First-principles data

## the gas-phase ion-pair formation e⁻ + YCl2(NCO) → YCl(NCO)⁺ + Cl⁻ + e⁻
CCSD(T)//ωB97X-D3(BJ) results
remark: not checked against measurements
thermochemical threshold energy at 0 K: 8.30 eV

## clean Ru(0001), reaction HfCl4 → HfCl3* + Cl* at a full inhibitor layer of C6H6 (bound by C6H6 → C6H6*; 2.5 per nm²), 1.57 nm² cell, gas at 10 Pa
transition-state theory on rev-vdW-DF2//r²SCAN+rVV10 results
remark: not checked against measurements; the inhibitors move aside, over an unknown barrier; with estimated vibrations
Arrhenius activation energy of the reaction from the adsorbed state (250 °C): 0.84 eV
log10 of the rate constant of the reaction from the adsorbed state in s⁻¹ (250 °C): 3.9
log10 of the reverse rate constant in s⁻¹ (250 °C): 8.2
log10 of the forward rate per site in s⁻¹, ignoring the reverse reaction (250 °C): -5.4

## hydroxylated α-quartz SiO2(0001) with 9.7 geminal silanols per nm², after adsorption of 0.7 HF per nm², reaction HF(g) → HF(surface, split or whole), 1.44 nm² cell
RPA@PBEsol//r²SCAN+rVV10 results
remark: not checked against measurements
mean reaction energy (from zero up to this coverage): -0.64 eV

## amorphous mixed oxide of indium, gallium and zinc in the atomic proportions 3:1:2, O atom (bonded to 1 In, 1 Ga and 2 Zn at 1.93 to 2.25 Å), defect-free, quenched sample 6
r2SCAN results
remark: such values missed their lab check; a learned potential made the glass
quadrupole coupling C_Q of ¹⁷O: 1.57 MHz
field-gradient asymmetry η: 0.18